First-principles data

HSE06+D3(BJ) run on Ta₂PdS₆ [C2/m, #12], Te_S (site 2 of 3), 1 in every 18 substituted finished: substitution energy = 1.28 eV
PET-MAD-S 1.6 (machine-learned potential) run on InGaAl2Sb4 [Amm2], Zn substituting for Ga (site 2 of 2), 1 in 4 finished: substitution energy = 0.24 eV
PBEsol run on Cd₇S₂Se₃Te₂ [Cm, #8], Sb_Te (site 2 of 2), 1 in every 6 substituted (remark: doubtful: it includes the strain energy of another functional's geometry) finished: substitution energy = 1.42 eV
PBEsol run on Mn₂RhGa [F-43m, #216], Ge_Ga, 1 in every 8 substituted (remark: not the ground state; doubtful) finished: substitution energy = -5.19 eV
PET-OMAD-S+D3(BJ) (machine-learned potential) run on HfZr2TiSe8 [P3m1], Sc substituting for Zr (site 1 of 2), 1 in 8 finished: substitution energy = -0.03 eV
r2SCAN run on Cd2Zn5S7 [R3m], N substituting for S (site 5 of 7), 1 in 21 finished: substitution energy = 3.84 eV
TM run on tetradymite-type Bi2Te2Se [R-3m], O substituting for Se, 1 in 7 (remark: doubtful: it includes the strain energy of another functional's geometry) finished: substitution energy = -0.35 eV
r2SCAN run on Ag₂CdSiS₂Se₂ [C2, #5], Mg_Ag, 1 in every 8 substituted finished: substitution energy = -1.03 eV
HSE06 run on A15 Mo₃Pt, As_Pt, 1 in every 8 substituted finished: substitution energy = -0.39 eV
MACE-MPA-0 (machine-learned potential) run on wurtzite MgTe, Y_Mg, 1 in every 24 substituted finished: substitution energy = 0.16 eV
r2SCAN run on SrPt2CuGa [I-4m2], Pd substituting for Cu, 1 in 5 finished: substitution energy = 0.01 eV
mBEEF run on palmierite-type Ba₃Nb₂O₈, Sb_Nb, 1 in every 4 substituted (remark: doubtful: it includes the strain energy of another functional's geometry) finished: substitution energy = 5.48 eV